Relaxed structures from a DFT study of one P atom on free-standing monolayer h-BN with a six-atom hole (one ring)

They can include metastable forms, forms that only their symmetry keeps from distorting, and reference structures, such as a clean host or a free molecule. Many lattices were held, and may come from another functional. Learned potentials proposed many of the starting structures, and made any amorphous part.

A sheet (33 B, 33 N and 1 P atoms, net moment 1 μB), relaxed in r2SCAN+rVV10:
67
Lattice="14.9898 0 0 -7.4949 12.9816 0 0 0 14" pbc="T T F"
N 3.767 0.674 0.005
N 6.275 0.7 0.017
N 8.793 0.71 0.023
N 11.342 0.729 0.018
P -0.439 1.139 0.006
B 5.041 1.412 0.012
B 7.537 1.416 0.021
B 10.061 1.424 0.022
B 2.72 1.512 0.002
B 12.561 1.493 0.016
N 2.436 2.841 0.004
N -0.094 2.856 0.01
N 4.985 2.855 0.015
N 7.497 2.863 0.023
N 9.997 2.875 0.026
N 12.466 2.928 0.022
B 1.157 3.559 0.009
B 3.743 3.583 0.011
B 6.249 3.577 0.02
B 8.747 3.584 0.026
B 11.218 3.623 0.026
B -1.298 3.652 0.018
N 1.216 5.003 0.014
N 3.723 5.007 0.016
N 6.234 5.017 0.022
N 8.737 5.031 0.028
N -1.27 5.075 0.021
N 11.226 5.062 0.029
B 2.469 5.738 0.017
B 4.981 5.732 0.02
B 7.488 5.737 0.024
B -2.519 5.791 0.026
B -0.016 5.771 0.02
B 9.982 5.766 0.028
N -2.506 7.222 0.028
N 0 7.204 0.025
N 2.487 7.177 0.021
N 4.977 7.168 0.021
N 7.487 7.183 0.022
N 9.989 7.207 0.026
B -3.748 7.949 0.025
B -1.247 7.933 0.027
B 1.249 7.926 0.024
B 3.732 7.92 0.021
B 6.219 7.868 0.02
B 8.749 7.894 0.022
N 3.747 9.349 0.02
N 6.212 9.332 0.017
N -3.743 9.375 0.02
N -1.234 9.365 0.026
N 1.261 9.362 0.026
N 8.765 9.369 0.016
B 7.483 9.743 0.016
B -2.486 10.084 0.021
B 0.018 10.086 0.025
B 2.516 10.095 0.022
B -4.965 10.181 0.015
B 4.971 10.161 0.018
N -2.479 11.52 0.016
N 0.03 11.528 0.023
N 2.545 11.535 0.022
N 5.079 11.53 0.017
N -5.029 11.555 0.01
B -3.792 12.163 0.01
B -1.229 12.228 0.019
B 1.3 12.241 0.022
B 3.872 12.222 0.019
